Compound; Symmetry; Functional; Formation enthalpy [eV atom⁻¹]
InB3Sb4; R3m; PET-OMat-S (machine-learned potential); 0.39